Y-doped InAs (F-43m, 5.6×10²⁰ cm⁻³, 3.12% of In sites substituted), neutral dopants in a periodic supercell, lattice constants fixed at the undoped r2SCAN+rVV10 values, without SOC
functional: HSE06 on r2SCAN geometries
remark: not checked against measurements
number of free carriers per dopant in the host's bands: 0.00
theoretical band gap of the undoped host: 0.381 eV
theoretical gap between the doped cell's filled and empty bands (at the sampled k-points): 0.534 eV

cubic SrTiO3 (Pm-3m) with Si on 3.7% of the Ti sites (6.2×10²⁰ cm⁻³), periodic array of neutral dopants, at the undoped r2SCAN lattice, no spin-orbit coupling
functional: DFT-r2SCAN
remark: not checked against measurements
number of free carriers per dopant in the host's bands: 0.00

heavily doped Si (Fd-3m) with Ti substituting for 1.56% of the host atoms (7.7×10²⁰ cm⁻³), without spin-orbit coupling, periodic arrangement of neutral dopant atoms, undoped bulk r2SCAN cell dimensions
functional: HSE06 on r2SCAN geometries
remark: not checked against measurements
number of free carriers per dopant in the host's bands: 0.00
theoretical band gap of the undoped host: 1.142 eV
theoretical gap between the doped cell's filled and empty bands (at the sampled k-points): 1.182 eV

β-Ga2O3 (C2/m) containing Lu_Ga defects at 6.3×10²⁰ cm⁻³ (1.67% of all Ga sites), ordered neutral dopants, site CN = 6 (O neighbors), undoped-host lattice (r2SCAN), w/o SOC
functional: TASK on r2SCAN geometries
remark: not checked against measurements
number of free carriers per dopant in the host's bands: 0.00

Mn-substituted 3C-SiC (F-43m) at a doping level of 1.5×10²¹ atoms/cm³ (3.12% of C lattice positions), neutral dopants repeated periodically, r2SCAN lattice constants of the undoped host, site symmetry m (C_s), SOC neglected
functional: TASK on r2SCAN geometries
remark: not checked against measurements; another form is close in energy, and other methods may prefer it; one dopant per cell can't show mixed charge states
number of free carriers per dopant in the host's bands: 0.00

As-doped InP (F-43m, 6.1×10²⁰ cm⁻³, 3.12% of P sites substituted), neutral dopants in a periodic supercell, lattice constants fixed at the undoped r2SCAN+rVV10 values, without SOC
functional: LAK on r2SCAN geometries
remark: not checked against measurements
number of free carriers per dopant in the host's bands: 0.00

c-SrTiO3:Zr (Pm-3m) with Zr_Ti on 6.25% of Ti sites, 1.0×10²¹ cm⁻³, without spin-orbit coupling, periodic arrangement of neutral dopant atoms, undoped bulk r2SCAN cell dimensions
functional: HSE06 on r2SCAN geometries
remark: not checked against measurements; forms that distort the whole host were lower
number of free carriers per dopant in the host's bands: 0.00
theoretical gap between the doped cell's filled and empty bands (at the sampled k-points): 3.378 eV

4H-SiC (P63mc) with Cd on 6.25% of the Si sites (3.0×10²¹ cm⁻³), periodic array of neutral dopants, site beside 4 C (hexagonal), at the undoped r2SCAN lattice, site symmetry 3m, no spin-orbit coupling
functional: DFT-r2SCAN
remark: not checked against measurements; another form is close in energy, and other methods may prefer it; one dopant per cell can't show mixed charge states
number of free carriers per dopant in the host's bands: 0.00

sulfur-doped 4H-SiC (P6_3mc) with [S_Si] = 7.6×10²⁰ cm⁻³ (1.56% of that sublattice), ordered neutral dopants, h site next to 4 C, undoped-host r2SCAN lattice, site symmetry Cs, no SOC
functional: LAK on r2SCAN geometries
remark: not checked against measurements; another form is close in energy, and other methods may prefer it; one dopant per cell can't show mixed charge states
number of free carriers per dopant in the host's bands: 0.00

bulk AlSb (F-43m) in which Sn substitutes for 6.25% of the Al (N_Sn = 1.1×10²¹ cm⁻³), neutral dopants in a periodic supercell, lattice constants fixed at the undoped r2SCAN+rVV10 values, without SOC
functional: TASK on r2SCAN geometries
remark: not checked against measurements; one dopant per cell can't show mixed charge states
number of free carriers per dopant in the host's bands: 0.00

rutile GeO2 (P42/mnm) with Ta on 4.17% of the Ge sites (1.5×10²¹ cm⁻³), periodic array of neutral dopants, at the undoped r2SCAN lattice, no spin-orbit coupling
functional: LAK on r2SCAN geometries
remark: not checked against measurements; one dopant per cell can't show mixed charge states
number of free carriers per dopant in the host's bands: 0.00

2H-phase MoS2 (P63/mmc) with 1.56% Br-for-S substitution (dopant concentration 5.8×10²⁰ cm⁻³), bulk vdW solid, neutral dopant array, undoped-host lattice parameters from r2SCAN+rVV10, site point group m, SOC off
functional: r2SCAN on r2SCAN+rVV10 geometries
remark: not checked against measurements; another form is close in energy, and other methods may prefer it; one dopant per cell can't show mixed charge states
number of free carriers per dopant in the host's bands: 0.00

Cl-doped InP (F-43m, 6.1×10²⁰ cm⁻³, 3.12% of P sites substituted), periodic array of neutral dopants, at the undoped r2SCAN+rVV10 lattice, site symmetry m, no spin-orbit coupling
functional: DFT-r2SCAN
remark: not checked against measurements; the host is distorted throughout the cell; one dopant per cell can't show mixed charge states
number of free carriers per dopant in the host's bands: 0.00

AlN (space group P63mc) doped with 1.3×10²¹ cm⁻³ Sc (2.78% of the Al sublattice), without spin-orbit coupling, periodic arrangement of neutral dopant atoms, undoped bulk r2SCAN cell dimensions
functional: LAK on r2SCAN geometries
remark: not checked against measurements
number of free carriers per dopant in the host's bands: 0.00

2H-phase MoS2 (P63/mmc) with 2.08% F-for-S substitution (dopant concentration 7.7×10²⁰ cm⁻³), bulk vdW solid, neutral dopant array, undoped-host lattice parameters from r2SCAN+rVV10, site point group m, SOC off
functional: TASK on r2SCAN+rVV10 geometries
remark: not checked against measurements; another form is close in energy, and other methods may prefer it; one dopant per cell can't show mixed charge states
number of free carriers per dopant in the host's bands: 0.00

7.6×10²⁰ cm⁻³ V-doped SiC (polytype 3C, F-43m, Si-site dopant fraction 1.56%), without spin-orbit coupling, r2SCAN cell size and shape kept as before doping, periodically spaced neutral dopants, local point group -42m
functional: LAK on r2SCAN geometries
remark: not checked against measurements; another form is close in energy, and other methods may prefer it; one dopant per cell can't show mixed charge states
number of free carriers per dopant in the host's bands: 0.00

anatase TiO2 (I41/amd) with Ge on 1.56% of the Ti sites (4.6×10²⁰ cm⁻³), periodic array of neutral dopants, at the undoped r2SCAN lattice, no spin-orbit coupling
functional: TASK on r2SCAN geometries
remark: not checked against measurements
number of free carriers per dopant in the host's bands: 0.00

MgZnO2 (Pmc21) with Sn on 3.12% of the Mg sites (6.6×10²⁰ cm⁻³), ordered alloy, periodic array of neutral dopants, at the undoped r2SCAN lattice, no spin-orbit coupling
functional: LAK on r2SCAN geometries
remark: not checked against measurements; one dopant per cell can't show mixed charge states
number of free carriers per dopant in the host's bands: 0.00

Si3Ge (P-4m2) with Pb on 3.12% of the Ge sites (3.8×10²⁰ cm⁻³), ordered alloy, periodic array of neutral dopants, at the undoped r2SCAN lattice, no spin-orbit coupling
functional: HSE06 on r2SCAN geometries
remark: not checked against measurements
number of free carriers per dopant in the host's bands: 0.00
theoretical band gap of the undoped host: 0.905 eV
theoretical gap between the doped cell's filled and empty bands (at the sampled k-points): 0.847 eV

GaN (space group P63mc) doped with 1.2×10²¹ cm⁻³ Sb (2.78% of the N sublattice), without spin-orbit coupling, periodic arrangement of neutral dopant atoms, undoped bulk r2SCAN cell dimensions
functional: DFT-r2SCAN
remark: not checked against measurements
number of free carriers per dopant in the host's bands: 0.00

Sc-doped GaP (F-43m, 7.7×10²⁰ cm⁻³, 3.12% of Ga sites substituted), without spin-orbit coupling, periodic arrangement of neutral dopant atoms, undoped bulk r2SCAN cell dimensions
functional: DFT-r2SCAN
remark: not checked against measurements
number of free carriers per dopant in the host's bands: 0.00

bulk GaAs (F-43m) in which Zr substitutes for 6.25% of the Ga (N_Zr = 1.4×10²¹ cm⁻³), without spin-orbit coupling, periodic arrangement of neutral dopant atoms, undoped bulk r2SCAN cell dimensions
functional: HSE06 on r2SCAN geometries
remark: not checked against measurements; one dopant per cell can't show mixed charge states
number of free carriers per dopant in the host's bands: 0.00

S-doped In2O3 (Ia-3, 9.5×10²⁰ cm⁻³, 2.08% of O sites substituted), without spin-orbit coupling, periodic arrangement of neutral dopant atoms, undoped bulk r2SCAN cell dimensions
functional: TASK on r2SCAN geometries
remark: not checked against measurements
number of free carriers per dopant in the host's bands: 0.00

substitutionally doped 2H-MoS2 (P63/mmc, Se on S, site fraction 6.25%, N_Se = 2.3×10²¹ cm⁻³), bulk layered structure, periodically repeated neutral impurities, r2SCAN+rVV10 lattice of the pure host, spin-orbit coupling not included
functional: r2SCAN on r2SCAN+rVV10 geometries
remark: not checked against measurements
number of free carriers per dopant in the host's bands: 0.00